Computed values

- H₂O on unpassivated, bare Re(0001), coverage 0.95 per nm², intact: r2SCAN+rVV10 shortest adsorbate–surface O–Re distance 2.32 Å, largest change in O-H bond length on adsorption 0.009 Å